| compound | space group | case | theory | result | measured |
|---|---|---|---|---|---|
| Ti4CN3 | Pm-3m | Sn as a dilute alloying solute | r2SCAN | solution energy of Sn relative to its pure element 4.42 eV; tin solution energy E_sol at saturation 4.42 eV; lattice volume change per dissolved tin atom 6.5 Å3 | - |
| U2Tc | Cmmm | - | r²SCAN+rVV10 | bulk modulus K 158 GPa | - |
| chalcopyrite AgAlSe2 | - | - | DD-r²SCANH with spin-orbit coupling | calculated band-gap energy 2.73 eV | band gap 2.55 eV (chalcopyrite) |
| W3Al2Si4(201) slab | C2 | - | r2SCAN | vacuum work function 4.52 eV | - |